r2SCAN predicts that a neutral Sr-site vacancy (V_Sr) in SrZn13 [Fm-3c] (Sr-rich) has a defect formation energy of 3.25 eV.
r²SCAN+rVV10 gives a neutral Sb-site vacancy (V_Sb) in monoclinic MnSb2S4 [C2/m] (site 4i at 0.35 0 0.13, Sb-rich) a defect formation energy of 1.58 eV.
r2SCAN predicts that a neutral P-site vacancy (V_P) in Cu3PS4 [Pmn21] (P-rich) has a defect formation energy of 3.57 eV.
r2SCAN gives a neutral Cu-site vacancy (V_Cu) in Cu2Sb [P4/nmm] (site 2c at 0.25 0.25 0.27, Cu-rich) a defect formation energy of -0.04 eV.